Within r²SCAN, orthorhombic Hf4ZrN5 [Immm] is found to have a distance from hafnium to the furthest atom in its first coordination sphere of 2.270 Å.
orthorhombic Hf5TaN6 [Amm2] ((001) plane strained biaxially by +0.8%) was studied in PBE, where its distance from hafnium to the furthest atom in its first coordination sphere equals 2.301 Å and its strain perpendicular to the (001) plane equals -0.423 %.
orthorhombic HfO2 (hafnium dioxide) [Pbca] ((001) plane strained biaxially by +1.6%) was studied in PBE, where its distance from hafnium to the furthest atom in its first coordination sphere equals 2.245 Å and its strain perpendicular to the (001) plane equals -1.068 %.
orthorhombic Sr2HfTiO6 [Pmm2] ((100) plane strained biaxially by -1.5%) was studied in PBEsol, where its distance from hafnium to the furthest atom in its first coordination sphere equals 2.034 Å and its strain perpendicular to the (100) plane equals 0.815 %.
orthorhombic HfTi2ZrO8 [Pmm2] was studied in PBEsol, where its distance from hafnium to the furthest atom in its first coordination sphere equals 2.141 Å.
orthorhombic HfTiN [Pmn21] ((010) plane strained biaxially by +2.4%) was studied in PBEsol, where its distance from hafnium to the furthest atom in its first coordination sphere equals 2.223 Å and its strain perpendicular to the (010) plane equals -2.793 %.
Within PBE, HfTaC2 [P2/m] (+3.6% uniaxial strain along [100]) is found to have a distance from hafnium to the furthest atom in its first coordination sphere of 2.363 Å and a mean strain normal to the load axis of -0.760 %.
Within PBE, SnHfSiO6 [P2] (-2% biaxial strain in the (001) plane) is found to have a distance from hafnium to the furthest atom in its first coordination sphere of 1.938 Å and a strain perpendicular to the (001) plane of 2.275 %.
orthorhombic HfTa2Ge6 [C222] ((100) plane strained biaxially by -3%) was studied in r²SCAN, where its distance from hafnium to the furthest atom in its first coordination sphere equals 2.873 Å and its strain perpendicular to the (100) plane equals 1.420 %.
Within PBEsol, monoclinic HfTi3O8 [Pm] ((001) plane strained biaxially by -1%) is found to have a distance from hafnium to the furthest atom in its first coordination sphere of 2.114 Å and a strain perpendicular to the (001) plane of 1.243 %.
HfTi3Si3Ge [Pm] (+1.6% biaxial strain in the (010) plane) was studied in PBEsol, where its distance from hafnium to the furthest atom in its first coordination sphere equals 2.959 Å and its strain perpendicular to the (010) plane equals -1.236 %.
Within PBE, monoclinic HfSe2 (hafnium(IV) selenide) [P21/c] ((100) plane strained biaxially by +2%) is found to have a distance from hafnium to the furthest atom in its first coordination sphere of 2.878 Å and a strain perpendicular to the (100) plane of -1.217 %.
HfZr2NbO8 [Pmm2] (+0.8% uniaxial strain along [001]) was studied in PBE, where its distance from hafnium to the furthest atom in its first coordination sphere equals 2.066 Å and its mean strain normal to the load axis equals -0.080 %.
Within PBE, HfSi2O6 [C222] (-0.8% biaxial strain in the (100) plane) is found to have a distance from hafnium to the furthest atom in its first coordination sphere of 1.950 Å and a strain perpendicular to the (100) plane of 0.801 %.
orthorhombic HfNiGe2 [Pmn21] was studied in PBEsol, where its distance from hafnium to the furthest atom in its first coordination sphere equals 3.132 Å.
Within PBE, LiBiHf2O6 [C2/m] (-1.6% biaxial strain in the (001) plane) is found to have a distance from hafnium to the furthest atom in its first coordination sphere of 2.088 Å and a strain perpendicular to the (001) plane of 1.526 %.